## alpha-aluminium oxide, Y_Al–La_Al complex, charge +1, spin 1/2, about C1 symmetry, nucleus: O with 2 Al at 1.88 to 1.95 Å, 1 O at 2.12 Å, 1 La at 2.20 Å and 1 Y at 2.26 Å, 2.12 Å from the atom with the most spin
HSE06 results
principal component of A(¹⁷O) with the smallest absolute value: -4.53 MHz
¹⁷O HFC principal value Aii (second largest in magnitude): -5.31 MHz
principal component of A(¹⁷O) with the largest absolute value: -215 MHz
core contribution to the ¹⁷O Fermi contact term: 59.1 MHz